Within PBE, AlGa2InO6 (space group #146) is found to have a transverse elastic wave velocity in the polycrystal of 3.779 km/s and a Debye temperature from elastic constants of 575.2 K.